Compound  Symmetry  Case  Theory  D(E) averaged from about 0.2 eV below to about 0.2 eV above EF [states/eV per atom]  Strain energy per atom [meV per atom]  Mean biaxial stress (tension positive) [GPa]
PtIrGe2  Pmc21  +1.6% biaxial strain in the (001) plane  TPSS  0.167  6.691  4.160